crystal; symmetry; theory; remark; calculated VBM–CBM gap [eV]
tetragonal LaIr2As2; #129; DFT-r2SCAN; -; 0.0
monoclinic BaPd2S4; #11; DFT-r2SCAN; -; 1.1
Ruddlesden–Popper NaSmTiO4; #129; DFT-r2SCAN; 4f levels left out; 3.0
rhombohedral strontium uranate; -; DFT-r2SCAN; -; 2.3